DFT results

Task: estimate the transition-state theory on ωB97M-V//r2SCAN+rVV10 result for the reaction O-H* + SiH3(NiPr2) → O-SiH3* + HNiPr2 (SiH3(NiPr2) = (diisopropylamino)silane) on methylated amorphous SiO2 as a model for SiOCH, with 2.8 Si–CH3 nm⁻² and 1.4 OH nm⁻² (1.45 nm² cell, gas at 10 Pa) (remark: r2SCAN+rVV10 missed its lab check on sticking probabilities; one patch of a glass that a learned potential made; the slab may have a lower form).
Answer: Arrhenius activation energy of the surface reaction starting from the adsorbed state at 250 °C 0.37 eV, log10(k/s⁻¹) from the adsorbed state at 250 °C 8.2, log10 of the rate constant of the reverse reaction in s⁻¹ at 250 °C 3.4 and log10 of the reaction probability per impingement at T = 250 °C -3.8

Task: estimate the transition-state theory on rev-vdW-DF2//r2SCAN+rVV10 result for the reaction [C2HN3]H* + RuO4 → [C2HN3]ORuO2(OH)* at a full inhibitor layer of 1,2,4-triazole (bound by triazole + NH2* → C2H2N3* + NH3; 3.4 per nm²), less one molecule per cell, on a-Si3N4 surface bearing 4.3 NH2 groups and 4.3 NH groups per nm² (1.16 nm² cell, gas at 10 Pa) (remark: not checked against measurements; its edge-sharing tetrahedra may be unusually reactive; one patch of a glass that a learned potential made; the slab has a lower form; with estimated vibrations).
Answer: Arrhenius activation energy of the surface reaction starting from the adsorbed state at 250 °C 1.04 eV, log10(k/s⁻¹) from the adsorbed state at 250 °C 1.9, log10 of the rate constant of the reverse reaction in s⁻¹ at 250 °C -4.6 and log10 of the reaction probability per impingement at T = 250 °C -9.6

Task: estimate the transition-state theory on optB88-vdW//r2SCAN+rVV10 result for the reaction Ru(EtCp)2 → C14H17Ru* + H* (by C-H scission; Ru(EtCp)2 = bis(ethylcyclopentadienyl)ruthenium) at a full inhibitor layer of trimethylamine (bound by NMe3 → C3H8N* + ½ H2; 3.2 per nm²) on clean ruthenium (0001) surface (1.57 nm² cell, gas at 10 Pa) (remark: not checked against measurements; an unconfirmed saddle; with estimated vibrations).
Answer: Arrhenius activation energy of the surface reaction starting from the adsorbed state at 250 °C 1.05 eV, log10(k/s⁻¹) from the adsorbed state at 250 °C 2.7, log10 of the rate constant of the reverse reaction in s⁻¹ at 250 °C 7.0 and log10 of the reaction probability per impingement at T = 250 °C -7.5

Task: estimate the transition-state theory on optB88-vdW//r2SCAN+rVV10 result for the reaction HfCp(NMe2)3 → C11H22HfN3* + H* (by C-H scission; HfCp(NMe2)3 = (cyclopentadienyl)tris(dimethylamido)hafnium) at a full inhibitor layer of C6H6 (bound by C6H6 → C6H5* + ½ H2; 2.7 per nm²) on clean tungsten (110) surface (1.48 nm² cell, gas at 10 Pa) (remark: not checked against measurements; with estimated vibrations).
Answer: Arrhenius activation energy of the surface reaction starting from the adsorbed state at 250 °C 1.39 eV, log10(k/s⁻¹) from the adsorbed state at 250 °C -5.2 and log10 of the reaction probability per impingement at T = 250 °C -15.2

Task: estimate the transition-state theory on rev-vdW-DF2//r2SCAN+rVV10 result for the reaction O-H* + Ru(cymene)(chd) → O-Ru(cymene)(chd·H)* (Ru(cymene)(chd) = (1,3-cyclohexadiene)(p-cymene)ruthenium) on amorphous Al2O3 with 7.2 OH per nm² (1.11 nm² cell, gas at 10 Pa) (remark: this method missed its lab check on sticking probabilities; a lower path may exist; crowded by its periodic images; includes a surface proton's move; one patch of a glass that a learned potential made; the saddle may be that of another motion; the slab has a lower form).
Answer: Arrhenius activation energy of the surface reaction starting from the adsorbed state at 250 °C 1.01 eV, log10(k/s⁻¹) from the adsorbed state at 250 °C 1.8 and log10(r_fwd / s⁻¹) per site at 250 °C, reverse reaction neglected -3.3

Task: estimate the transition-state theory on r2SCAN+rVV10 result for the reaction O-H* + HfI4 → O-HfI3* + HI at a full inhibitor layer of trimethoxy(propyl)silane (bound by Si(nPr)(OMe)3 + H* → SiC5H13O2* + CH4O; 2.5 per nm²), less one molecule per cell, on a-HfO2 (6.7 OH/nm²) (1.19 nm² cell, gas at 10 Pa) (remark: not checked against measurements; from a constrained structure, not a true saddle; one patch of a glass that a learned potential made; the constraint may raise the top; the true top may be higher; with estimated vibrations).
Answer: Arrhenius activation energy of the surface reaction starting from the adsorbed state at 250 °C 1.17 eV, log10(A / s⁻¹) for the reaction from the adsorbed state at 250 °C 13.1, log10(k/s⁻¹) from the adsorbed state at 250 °C 1.9 and log10 of the reaction probability per impingement at T = 250 °C -3.7

Task: estimate the transition-state theory on r2SCAN+rVV10 result for the reaction RuO4 → RuO3* + O* at a full inhibitor layer of 2,2,6,6-tetramethyl-3,5-heptanedione (enol) (bound by Hthd → C11H19O2* + ½ H2; 1.3 per nm²) on clean copper (111) surface (1.48 nm² cell, gas at 10 Pa) (remark: not checked against measurements; from a constrained structure, not a true saddle; the inhibitors move aside, over an unknown barrier; with estimated vibrations).
Answer: Arrhenius activation energy of the surface reaction starting from the adsorbed state at 250 °C 0.66 eV, log10(A / s⁻¹) for the reaction from the adsorbed state at 250 °C 13.2, log10(k/s⁻¹) from the adsorbed state at 250 °C 6.8, log10 of the rate constant of the reverse reaction in s⁻¹ at 250 °C 10.9 and log10(r_fwd / s⁻¹) per site at 250 °C, reverse reaction neglected 4.3